Simulation summary

| Compound | Symmetry | Theory | Result |
|---|---|---|---|
| Ta6Mo5Ga | Immm, orthorhombic | DFT (r2SCAN) | mean Bader charge on tantalum atoms 0.60 e; mean Bader charge on molybdenum atoms -0.60 e; mean Bader charge on gallium atoms -0.64 e |
| ordered Mg0.5Zn0.5Ga3 | P4/mmm, tetragonal | DFT (r2SCAN) | mean Bader charge on magnesium atoms 1.56 e; mean Bader charge on zinc atoms 0.13 e; mean Bader charge on gallium atoms -0.28 e |
| AgGa3Cr8Se16 | P-4m2 | DFT (r2SCAN) | mean Bader charge on silver atoms 0.35 e; mean Bader charge on gallium atoms 1.02 e; mean Bader charge on chromium atoms 1.25 e; mean Bader charge on selenium atoms -0.84 e |
| Sc4NiRh2Zn | R-3m, rhombohedral | DFT (r2SCAN) | mean Bader charge on scandium atoms 1.53 e; mean Bader charge on nickel atoms -1.29 e; mean Bader charge on rhodium atoms -1.98 e; mean Bader charge on zinc atoms -0.87 e |
| La2Pd3Ga4Sn | P-4m2, tetragonal | DFT (r2SCAN) | mean Bader charge on lanthanum atoms 1.57 e; mean Bader charge on palladium atoms -1.01 e; mean Bader charge on gallium atoms 0.01 e; mean Bader charge on tin atoms -0.15 e |
| ReSbO2F8 | P21/c | r²SCAN+rVV10 | mean Bader charge on rhenium atoms 3.15 e; mean Bader charge on antimony atoms 3.39 e; mean Bader charge on oxygen atoms -0.64 e; mean Bader charge on fluorine atoms -0.66 e |
| NiFeV4O12 | C2, monoclinic | r²SCAN+U | mean Bader charge on nickel atoms 1.44 e; mean Bader charge on iron atoms 1.60 e; mean Bader charge on vanadium atoms 2.31 e; mean Bader charge on oxygen atoms -1.02 e |
| MgCoAl5 | P4/mmm, tetragonal | DFT (r2SCAN) | mean Bader charge on magnesium atoms 1.60 e; mean Bader charge on cobalt atoms -4.11 e; mean Bader charge on aluminum atoms 0.50 e |
| C12H12Cl4N10Zn | P-1, triclinic | r²SCAN+rVV10 | mean Bader charge on zinc atoms 1.16 e; mean Bader charge on carbon atoms 0.35 e; mean Bader charge on nitrogen atoms -0.59 e; mean Bader charge on hydrogen atoms 0.28 e; mean Bader charge on chlorine atoms -0.69 e |
| V6Au | R-3 | DFT (r2SCAN) | mean Bader charge on vanadium atoms 0.23 e; mean Bader charge on gold atoms -1.38 e |
| Ba3Ga5 | Cmcm | DFT (r2SCAN) | mean Bader charge on barium atoms 1.13 e; mean Bader charge on gallium atoms -0.68 e |
| TlHg2InBr4 | P1, triclinic | r²SCAN+rVV10 | mean Bader charge on thallium atoms 0.66 e; mean Bader charge on mercury atoms 0.03 e; mean Bader charge on indium atoms 1.43 e; mean Bader charge on bromine atoms -0.54 e |